First-principles data

zircon-type lanthanum vanadate, substitutional In impurity at the vanadium site (In_V), substitution level 1/6
functional: HSE06 hybrid DFT
calculated gap between filled and empty levels: 0.000 eV

YMn2Al2C [P4/mmm]
functional: PBEsol+DMFT
largest lasting moment of a d shell in the paramagnet: 0.975 μB
largest instantaneous moment of a d shell: 2.119 μB

InAlAsSb(110) [Pmn2_1, #31], film thickness 7.5 Å
functional: SCAN+rVV10
remark: doubtful: it includes the strain energy of another functional's geometry
surface energy: 0.60 J/m²

Hf2Zr2PtAu3 [I4mm, #107]
functional: r2SCAN+SOC
density of states within about 0.4 eV of the Fermi level: 0.567 states/eV per atom
energy of mixing from HfZrAu2 and HfZrPt2 in the P4mm structure: 1.970 meV/atom

Co3Sn4(0001) [R-3m, #166], film thickness 8.8 Å
functional: PBEsol+DMFT
largest lasting moment of a d shell in the paramagnet: 0.292 μB
largest instantaneous moment of a d shell: 1.415 μB
mass enhancement of the quasiparticles: 1.412

Co2Hf3Si4(110) [C2/m, #12], film thickness 14.2 Å
functional: r2SCAN meta-GGA
work function: 3.81 eV

Al2Co2Ni2CuAg [Cmmm]
functional: HSE03
remark: doubtful
volume: 12.8 Å³ per atom

TaMoN [P4/nmm, #129], substitutional Sn impurity at the Ta site (SnTa), substitution level 1/8
functional: r2SCAN meta-GGA
lattice constant a: 3.101 Å
lattice constant c: 7.795 Å
mean distance from the doped site to its 5 nearest neighbours: 2.373 Å
change in volume per atom: 1.308 %

WOBr2I2 [C2/m], S substituting for Br, 25% S
functional: r2SCAN+rVV10
remark: doubtful
density of states within about 0.4 eV of the Fermi level: 0.542 states/eV per atom

CaLa4Zn5 [P4/mmm]
functional: MACE-MPA-0 (machine-learned potential)
volume: 26.4 Å³ per atom

CdHgS2 [P-4m2], (100) surface, 18.6 Å film
functional: Stillinger-Weber (force field)
surface energy: 0.79 J/m²

Y2NiF8(001) [C2/m, #12], film thickness 8.6 Å
functional: PBEsol+U
largest spin moment on one atom: 1.783 μB

TiPtPdAu [I-4m2]
functional: GGA-PBEsol
remark: without LO-TO splitting
highest zone-center phonon: 215 cm⁻¹

MgY2S3 [P-3m1, #164]
functional: HSE12s
remark: doubtful
density of states within about 0.4 eV of the Fermi level: 0.217 states/eV per atom

MnCuGa [P-62m], Ge substituting for Ga, 1 in 9
functional: GGA-PBEsol
lattice constant a: 6.973 Å
lattice constant c: 2.715 Å
mean distance from the doped site to its 12 nearest neighbours: 2.635 Å
change in volume per atom: -0.178 %

TiNb4WC4 [P-1]
functional: GGA-PBEsol
density of states within about 0.4 eV of the Fermi level: 0.416 states/eV per atom

YPdBC(100) [P4/nmm, #129], film thickness 5.6 Å
functional: HSE06 hybrid DFT
work function: 3.74 eV

Ti3Al (trititanium aluminide) [P6_3/mmc, #194], substitutional Mg impurity at the Al site (MgAl), substitution level 1/6
functional: r2SCAN meta-GGA
substitution energy: 1.94 eV

Al5As3Se3 [Pmm2, #25]
functional: r2SCAN meta-GGA
lattice constant a: 3.951 Å
lattice constant b: 11.84 Å
lattice constant c: 5.659 Å
density: 3.743 g/cm³
mean distance to the nearest neighbour: 2.401 Å
mean distance from Al to its 4 nearest neighbours: 2.437 Å

geikielite (MgTiO3) [R-3]
functional: mBEEF
calculated widest gap near the Fermi level: 4.150 eV
calculated gap between filled and empty levels: 4.150 eV
experiment: band gap 3.7 eV (298 K)

KLiO(001) [Cmce, #64], film thickness 12.8 Å
functional: HSE06 hybrid DFT
calculated smallest direct gap: 3.253 eV

Ni7Cu2(11-20) [P-31m, #162], film thickness 8.5 Å
functional: HSE06 hybrid DFT
remark: doubtful: the cells may be in different spin or electronic states, so their differences needn't come from the stated change
density of states within about 0.2 eV of the Fermi level: 0.237 states/eV per atom
spin polarisation near the Fermi level: -17.60 %
largest spin moment on one atom: 1.007 μB

YRu6P4 [P-6m2, #187], neutral Ru-site vacancy (VRu) (12-fold site), 33 atoms/cell
functional: optB88-vdW
remark: doubtful: the average over energy may be far from the value at the Fermi level itself, and can even change the other way
density of states within about 0.4 eV of the Fermi level: 0.511 states/eV per atom

In6As5P [P31m]
functional: GGA-PBEsol
bulk modulus: 57 GPa